{"compound": "transition state for S diffusion into Al/Ni-terminated NiAl(110)", "system": "1.4 S atoms/nm², between its most stable site on the surface and that 2.15 to 4.3 Å deep", "method": "rev-vdW-DF2", "remark": "the saddle leads to a state with a displaced host atom", "nearest S–Ni separation [Å]": 2.14}